DFT results

With r2SCAN+rVV10, we obtain for monoclinic ThICl in P2₁/m, monoclinic an electrons per atom (filled shells, Th 6d) of 2.7, an electrons per atom (filled shells, Th 5f) of 0.5, a band centre from the valence band top (filled shells, Th 5f) of -2.06 eV, an electrons per atom (filled shells, I 5p) of 5.1, a band centre from the valence band top (filled shells, I 5p) of -3.51 eV and an electrons per atom (filled shells, Cl 3p) of 5.2.
With r2SCAN+rVV10, we obtain for triclinic C₁₆H₁₂CoN₈ in P1̄, triclinic an electrons per atom (filled shells, H 1s) of 0.6 and a band centre from the valence band top (filled shells, H 1s) of -6.92 eV.
Calculations on monoclinic UCe₂Li₃Se₆ in C2/m, monoclinic with DFT (r2SCAN) yield an electrons per atom (filled shells, Ce 5d) of 1.8, an electrons per atom (filled shells, Ce 4f) of 1.2, a band centre from the valence band top (filled shells, Ce 4f) of -0.48 eV, an electrons per atom (filled shells, U 6d) of 2.0, an electrons per atom (filled shells, U 5f) of 3.1 and a band centre from the valence band top (filled shells, U 5f) of -0.30 eV.
With DFT (r2SCAN), we obtain for LiPuNS in R-3m an electrons per atom (filled shells, S 3p) of 4.9 and a band centre from the valence band top (filled shells, S 3p) of -2.71 eV.
Calculations on monoclinic BiCeLi₂Se₄ in P2/m, monoclinic with DFT (r2SCAN) yield an electrons per atom (filled shells, Ce 5d) of 1.8, an electrons per atom (filled shells, Ce 4f) of 1.2, a band centre from the valence band top (filled shells, Ce 4f) of -0.25 eV, an electrons per atom (filled shells, Bi 6s) of 2.0, a band centre from the valence band top (filled shells, Bi 6s) of -11.07 eV and an electrons per atom (filled shells, Bi 6p) of 2.2.
Calculations on monoclinic Ga₂CoLa₃ in C2/c, monoclinic with DFT (r2SCAN) yield an electrons per atom (filled shells, Ga 4s) of 1.1, a band centre from the Fermi level (filled shells, Ga 4s) of -6.25 eV, an electrons per atom (filled shells, Ga 4p) of 2.2 and a band centre from the Fermi level (filled shells, Ga 4p) of -1.73 eV.
Calculations on CeYCu2O2Se2 in P4mm with DFT (r2SCAN) yield an electrons per atom (filled shells, Ce 5d) of 1.3, a band centre from the valence band top (filled shells, Ce 5d) of -5.30 eV, an electrons per atom (filled shells, Ce 4f) of 1.2, a band centre from the valence band top (filled shells, Ce 4f) of -0.59 eV, an electrons per atom (filled shells, Y 4d) of 1.3 and a band centre from the valence band top (filled shells, Y 4d) of -5.34 eV.
With r2SCAN+rVV10, we obtain for monoclinic Ca₆SiN₂ in C2/m, monoclinic an electrons per atom (filled shells, Si 3p) of 4.3, a band centre from the valence band top (filled shells, Si 3p) of -1.30 eV, an electrons per atom (filled shells, N 2p) of 4.9 and a band centre from the valence band top (filled shells, N 2p) of -2.18 eV.
With r2SCAN+rVV10, we obtain for monoclinic PaMgNa₂Te₄ in P2/m, monoclinic an electrons per atom (filled shells, Pa 6d) of 2.5, an electrons per atom (filled shells, Pa 5f) of 1.9, a band centre from the valence band top (filled shells, Pa 5f) of -0.72 eV, an electrons per atom (filled shells, Te 5s) of 1.7, a band centre from the valence band top (filled shells, Te 5s) of -10.83 eV and an electrons per atom (filled shells, Te 5p) of 4.8.
Calculations on triclinic O₂FeF₆ in P1̄, triclinic with r2SCAN+rVV10 yield an electrons per atom (filled shells, Fe 3d) of 5.5, a band centre from the valence band top (filled shells, Fe 3d) of -4.30 eV, an electrons per atom (filled shells, O 2p) of 3.3, a band centre from the valence band top (filled shells, O 2p) of -6.64 eV, an electrons per atom (filled shells, F 2p) of 5.4 and a band centre from the valence band top (filled shells, F 2p) of -1.89 eV.
With DFT (r2SCAN), we obtain for Ag2CdF6 in P-1 an electrons per atom (filled shells, Ag 4d) of 9.3, a band centre from the valence band top (filled shells, Ag 4d) of -2.08 eV, an electrons per atom (filled shells, Cd 4d) of 10, a band centre from the valence band top (filled shells, Cd 4d) of -5.82 eV, an electrons per atom (filled shells, F 2p) of 5.7 and a band centre from the valence band top (filled shells, F 2p) of -2.99 eV.
With r2SCAN+rVV10, we obtain for rhombohedral Ga₂IrBa₂ in R3̄m, rhombohedral an electrons per atom (filled shells, Ga 4p) of 2.4 and a band centre from the Fermi level (filled shells, Ga 4p) of -3.05 eV.
With r2SCAN+rVV10, we obtain for rhombohedral NpY₃Rb₃S₈ in R3̄m, rhombohedral an electrons per atom (filled shells, Rb 4p) of 6.0, a band centre from the valence band top (filled shells, Rb 4p) of -10.41 eV, an electrons per atom (filled shells, Y 4d) of 1.7, an electrons per atom (filled shells, Np 6d) of 2.3, an electrons per atom (filled shells, Np 5f) of 3.9 and a band centre from the valence band top (filled shells, Np 5f) of -0.50 eV.
Calculations on monoclinic AuBa₆P₂I₃ in C2/m, monoclinic with r2SCAN+rVV10 yield an electrons per atom (filled shells, I 5p) of 5.7 and a band centre from the Fermi level (filled shells, I 5p) of -5.02 eV.
With r2SCAN+rVV10, we obtain for rhombohedral Rb₆OBr₃ in R3̄c, rhombohedral an electrons per atom (filled shells, Rb 4p) of 5.9, a band centre from the valence band top (filled shells, Rb 4p) of -12.80 eV, an electrons per atom (filled shells, O 2p) of 5.4, a band centre from the valence band top (filled shells, O 2p) of -1.61 eV, an electrons per atom (filled shells, Br 4p) of 5.7 and a band centre from the valence band top (filled shells, Br 4p) of -4.82 eV.
Calculations on orthorhombic CuAc₂CeS₅ in Cmc2₁, orthorhombic with DFT (r2SCAN) yield an electrons per atom (filled shells, Ce 5d) of 1.8, an electrons per atom (filled shells, Ce 4f) of 1.2, a band centre from the Fermi level (filled shells, Ce 4f) of -0.31 eV, an electrons per atom (filled shells, Cu 3d) of 9.7, a band centre from the Fermi level (filled shells, Cu 3d) of -2.34 eV and an electrons per atom (filled shells, Ac 6d) of 1.8.
Calculations on BaCe2CuSe5 in I4/mcm with r2SCAN+rVV10 yield an electrons per atom (filled shells, Ba 5p) of 6.0, a band centre from the valence band top (filled shells, Ba 5p) of -13.02 eV, an electrons per atom (filled shells, Ce 5d) of 2.0, an electrons per atom (filled shells, Ce 4f) of 1.1, a band centre from the valence band top (filled shells, Ce 4f) of -0.66 eV and an electrons per atom (filled shells, Cu 3d) of 9.7.
With r2SCAN+rVV10, we obtain for triclinic TcLa₆Cl₁₀ in P1, triclinic an electrons per atom (filled shells, Cl 3p) of 5.4 and a band centre from the valence band top (filled shells, Cl 3p) of -5.69 eV.
Calculations on monoclinic UCr₂Tl₃Te₆ in C2/m, monoclinic with r2SCAN+rVV10 yield an electrons per atom (filled shells, Tl 6s) of 1.9, a band centre from the Fermi level (filled shells, Tl 6s) of -5.52 eV, an electrons per atom (filled shells, Tl 6p) of 1.1, an electrons per atom (filled shells, Cr 3d) of 4.8, a band centre from the Fermi level (filled shells, Cr 3d) of -2.36 eV and an electrons per atom (filled shells, U 6d) of 2.3.
With DFT (r2SCAN), we obtain for orthorhombic Pt₃Ni₃Co₂ in Pmmm, orthorhombic an electrons per atom (filled shells, Co 3d) of 7.6, a band centre from the Fermi level (filled shells, Co 3d) of -2.73 eV, an electrons per atom (filled shells, Ni 3d) of 8.7, a band centre from the Fermi level (filled shells, Ni 3d) of -2.22 eV, an electrons per atom (filled shells, Pt 5d) of 9.0 and a band centre from the Fermi level (filled shells, Pt 5d) of -3.85 eV.
With DFT (r2SCAN), we obtain for tetragonal Pt₉CoMn₂ in P4/mmm, tetragonal an electrons per atom (filled shells, Mn 3d) of 5.5, a band centre from the Fermi level (filled shells, Mn 3d) of -2.90 eV, an electrons per atom (filled shells, Co 3d) of 7.5, a band centre from the Fermi level (filled shells, Co 3d) of -3.02 eV, an electrons per atom (filled shells, Pt 5d) of 9.0 and a band centre from the Fermi level (filled shells, Pt 5d) of -3.53 eV.
Calculations on orthorhombic Pt₃Ni in Pmm2, orthorhombic with DFT (r2SCAN) yield an electrons per atom (filled shells, Ni 3d) of 8.7, a band centre from the Fermi level (filled shells, Ni 3d) of -2.13 eV, an electrons per atom (filled shells, Pt 5d) of 9.0 and a band centre from the Fermi level (filled shells, Pt 5d) of -3.50 eV.
With DFT (r2SCAN), we obtain for tetragonal MnTiY₂Si₂ in P4̄m2, tetragonal an electrons per atom (filled shells, Si 3p) of 3.3 and a band centre from the Fermi level (filled shells, Si 3p) of -2.55 eV.
With DFT (r2SCAN), we obtain for tetragonal BiSn₂Sr₅ in I4/mcm, tetragonal an electrons per atom (filled shells, Sn 5s) of 1.7, a band centre from the valence band top (filled shells, Sn 5s) of -6.94 eV, an electrons per atom (filled shells, Sn 5p) of 4.1, a band centre from the valence band top (filled shells, Sn 5p) of -1.46 eV, an electrons per atom (filled shells, Bi 6s) of 1.9 and a band centre from the valence band top (filled shells, Bi 6s) of -10.52 eV.